Computed values

Crystal  Space group  System  Theory  Result
Li₃LaAs₂  P-3m1  (01-11) surface plane, a half layer of Li termination above Li and As, from the bulk band edges  HSE  electron affinity χ 2.7 eV
LaCuMgFeO6  Pc  (010) surface, ending in O over O and La, from the bulk band edges  HSE  valence band maximum below the vacuum level 6.8 eV